Computed values

r2SCAN meta-GGA gives AlBeCuO3 (R3m) a bulk modulus B_0 of 199 GPa.
r2SCAN+rVV10 gives La2Bi12O26Te5Se2 (Fmm2) a magnetic moment per atom of 0.00 μB/atom.
HSE06 hybrid DFT predicts that Pb4Sn2Ta2O13 (C2221) has a calculated E_g of 2.62 eV.
r2SCAN meta-GGA predicts that GaFe3Mn (P21/m) has a maximum on-site magnetic moment of 3.38 Bohr magnetons, a magnetic polarization J of 2.05 T, an abs((N_↑ − N_↓)/(N_↑ + N_↓)) at E_F of 28 % and a magnetic energy difference ΔE = E_other − E_FM (lowest-energy other order) of 71 meV per magnetic atom.